According to r2SCAN meta-GGA, orthorhombic La4FeSb2S10 (space group No. 57) has a sizes of spin moments (with spin-orbit coupling, Fe) of 3.19 μB.
According to r2SCAN+U, monoclinic Zn2CoTa2O8 (space group No. 15) has a sizes of spin moments (with spin-orbit coupling, Co) of 2.63 μB and a net spin moment (with spin-orbit coupling) of 3.00 μB per formula unit.
At the r2SCAN meta-GGA level, tetragonal KBiCu2F8 (space group No. 97) shows a sizes of spin moments (with spin-orbit coupling, Cu) of 0.75 μB.
At the r2SCAN+U level, Pb2CuPuO8 (space group C2/m) shows a sizes of spin moments (with spin-orbit coupling, Cu) of 0.66 μB and a sizes of spin moments (with spin-orbit coupling, Pu) of 1.61 μB.